tetragonal Cs2V5O13 (I4mm) | r2SCAN+DMFT on the frontier bands at 600 K | instantaneous local magnetic moment along one axis from DMFT on the frontier bands 1 μ_B
beta-VTeO4 | r2SCAN+DMFT on the frontier bands at 600 K | instantaneous local magnetic moment along one axis from DMFT on the frontier bands 1 μ_B
K3V3O8 (P-3m1) | r2SCAN+DMFT on the frontier bands at 600 K | instantaneous local magnetic moment along one axis from DMFT on the frontier bands 1.99 μ_B
orthorhombic MgV2O5 (Cmcm), bands: r2scan, kelvin: 600 | r2SCAN+DMFT on the frontier bands at 600 K | instantaneous local magnetic moment along one axis from DMFT on the frontier bands 1 μ_B
orthorhombic HfV2O6 (Pbcn), bands: r2scan, kelvin: 600 | r2SCAN+DMFT on the frontier bands at 600 K | instantaneous local magnetic moment along one axis from DMFT on the frontier bands 1 μ_B
Ru2O5 (C2/c), u: 3.3, j: 0.33, bands: r2scan, kelvin: 600 | r2SCAN+DMFT on the frontier bands at 600 K with U = 3.3 eV and J = 0.33 eV | instantaneous local magnetic moment along one axis from DMFT on the frontier bands 2.83 μ_B